Computed values

F6 K2 Li1 Lu1 (Fm$\bar{3}$m, #225) was studied in r2SCAN+rVV10, where its net magnetization equals 0.0 Bohr magnetons per atom.
Within r2SCAN+U+rVV10, Cl4 Li2 Mo1 (P4/mcc, #124) is found to have a net magnetization of 0.0 Bohr magnetons per atom.
technetium tetrafluoride (TcF$_{4}$) (Cmce, #64) was studied in r2SCAN meta-GGA, where its net magnetization equals 0.0 Bohr magnetons per atom.
Within r2SCAN meta-GGA, AgBa2AsO6 (I4/m) is found to have a net magnetization of 0.0 Bohr magnetons per atom.
CrVO4 (Pnc2) was studied in r2SCAN+U, where its net magnetization equals 0.5 Bohr magnetons per atom.
Cl2 Hg2 Te1 (P2$_{1}$/m, #11) was studied in r2SCAN+rVV10, where its net magnetization equals 0.0 Bohr magnetons per atom.
Within vdW-DF3-opt2, I2 La3 Te4 Th2 (R$\bar{3}$m, #166) is found to have a net magnetization of 0.0 Bohr magnetons per atom.
Within DFT (PBE), cubic CaSiF6 (#225) is found to have a net magnetization of 0.0 Bohr magnetons per atom.
Ag2NiO2 (P-31m) was studied in r2SCAN meta-GGA, where its net magnetization equals 0.0 Bohr magnetons per atom.
Mg7 Nd1 (Fm$\bar{3}$m, #225) was studied in DFT (PBE) (remark: 4f moments left out), where its net magnetization equals 0.2 Bohr magnetons per atom.
Ag4 Ba1 K1 (P6/mmm, #191) was studied in r2SCAN meta-GGA, where its net magnetization equals 0.0 Bohr magnetons per atom.
Within DFT (PBE), yttrium hydroxide (Y(OH)$_{3}$) (R3c, #161) is found to have a net magnetization of 0.0 Bohr magnetons per atom.
LaRhS3 (Pnma) was studied in DFT (PBE), where its net magnetization equals 0.0 Bohr magnetons per atom.
Within DFT (PBE), lithium zinc nitride (LiZnN) (F$\bar{4}$3m, #216) is found to have a net magnetization of 0.0 Bohr magnetons per atom.
Gd1 Mg4 Pd5 (P4/m, #83) was studied in r2SCAN meta-GGA, where its net magnetization equals 0.0 Bohr magnetons per atom.
chromium(III) fluoride (CrF$_{3}$) (Fd$\bar{3}$m, #227) was studied in r2SCAN+U, where its net magnetization equals 0.0 Bohr magnetons per atom.
B3 Mo2 W1 (Cmcm, #63) was studied in DFT (PBE), where its net magnetization equals 0.0 Bohr magnetons per atom.
C4 Ca3 N8 Tl2 (P$\bar{3}$m1, #164) was studied in r2SCAN+rVV10, where its net magnetization equals 0.0 Bohr magnetons per atom.
Within r2SCAN+U, Na1 O2 V1 (Pnma, #62) is found to have a net magnetization of 0.0 Bohr magnetons per atom.
Within r2SCAN+rVV10, Bi1 Na1 Ni3 S2 (R$\bar{3}$m, #166) is found to have a net magnetization of 0.0 Bohr magnetons per atom.
cesium orthovanadate (Cs$_{3}$VO$_{4}$) (Pmn2$_{1}$, #31) was studied in DFT (PBE), where its net magnetization equals 0.0 Bohr magnetons per atom.
Within r2SCAN meta-GGA, O6 Tc1 V2 (C2/m, #12) (remark: the magnetic order is undecided) is found to have a net magnetization of 0.6 Bohr magnetons per atom.
Ca1 Cu1 N1 (P4/mmm, #123) was studied in r2SCAN meta-GGA, where its net magnetization equals 0.0 Bohr magnetons per atom.
VF4 (Pmna) was studied in r2SCAN+rVV10, where its net magnetization equals 0.0 Bohr magnetons per atom.